Pd$_9$Mn$_2$Ta in I4/mmm, #139, (116) surface plane / r²SCAN / work function Φ: 4.76 eV
Hg3ZnS4 in P-43m / r2SCAN+rVV10 / formation energy per atom: -0.38 eV/atom
gamma-CsPbI3 in Pnma / Meep, on r2SCAN+rVV10 with the gap of HSE06 / wire-grid extinction ratio (ER) at λ = 248 nm: 11.2 dB / wire-grid transmission for the passed polarisation at 248 nm: 45 %
Ti4Ni2O in Fd-3m, (311) surface / r²SCAN / surface energy γ: 2.40 J/m^2
Ru$_3$ZrBa$_4$O$_{12}$ in R$\bar{3}$m, #166, double counting: fixed, bands: r2scan, kelvin: 600 / r2SCAN+DMFT at 600 K with a fixed double counting / relative change in ρ at one-tenth of the assumed scattering rate: 12 % / thermoelectric power factor S²σ of the paramagnetic phase at 600 K from DMFT: 0.2 μW/(cm K²) / κ$_e$(600 K) from paramagnetic DMFT: 1.1 W/(m·K)
SbTeSe3 in P-1 / r2SCAN+rVV10 / bulk modulus: 18 GPa
Zn$_4$Te$_3$Se in P$\bar{4}$3m, #215 / HSE / calculated smallest direct band-gap energy E$_g$,dir: 2.09 eV
In$_4$IrBa in Pmma, #51 / r²SCAN / density: 8.51 g cm⁻³ / formation energy ΔE$_{cp}$ relative to the most competing phases: 2 meV per atom / cohesive energy E$_c$: 3.61 eV/atom / Fermi-level density of states: 0.29 per eV per atom
Pd$_7$Se$_4$ in P2$_1$2$_1$2, #18 / r²SCAN / lowest principal resistivity ρ$_{min}$ at 300 K (phonon scattering only): 70.64 micro-ohm cm
Al$_2$Sr$_3$O$_6$ in Cm, #8 / HSE06 with independent particles / Abbe value based on the HSE06 electronic structure: 47.9 / ion-clamped IPA dielectric constant computed on HSE06 bands: 2.66 / HSE06 absorption coefficient at 193 nm: 9.30 per μm
Cs2S3 in Cmc21 / the Bethe-Salpeter equation for an X-ray absorption spectrum (on r2SCAN's bands) (remark: at one of S's 2 sites) / X-ray absorption cross section at the first maximum of the sulfur K edge from the Bethe–Salpeter equation: 0.32 Mb
LaP$_5$ in P2$_1$/m, #11 / r²SCAN / formation energy per atom: -0.69 eV/atom
Cs$_3$GeTe$_3$ in C2/c, #15 / an optimally tuned hybrid with spin-orbit coupling / calculated E$_g$: 2.44 eV
Ti$_5$HfC$_5$ in C2/m, #12 / phonons alone in r2SCAN, at 300 K / electronic mean free path ℓ at T = 300 K calculated with r²SCAN: 6.7 nm
Ca$_8$N$_5$ in C2/m, #12, (221) surface plane / r²SCAN / work function Φ: 2.53 eV
Zn$_2$CdMgTe$_4$ in I$\bar{4}$, #82, temperature: 300, mass of: Cd, mass: 24.3 / Boltzmann equation in r2SCAN+rVV10, with Cd's mass set to 24.3 / relative coherence contribution to the lattice thermal conductivity at 300 K (BTE, r2SCAN, one element's mass changed): 0.82 % / four-phonon contribution to the total scattering rate of heat-carrying phonons at 300 K with one element's mass modified (BTE, r2SCAN): 22.1 % / phonon mean free path at 50% cumulative lattice thermal conductivity at 300 K (BTE, r2SCAN, one element's mass changed): 317.5 nm / κ$_L$ along a at 300 K (BTE, r2SCAN, one element's mass modified): 10.61 W/(m·K) / κ$_L$ along b at 300 K (r2SCAN, phonon BTE, modified mass for one element): 10.61 W/(m·K) / phonon thermal conductivity in the c direction at 300 K from the BTE with r2SCAN force constants and one element assigned a different mass: 10.70 W/(m·K)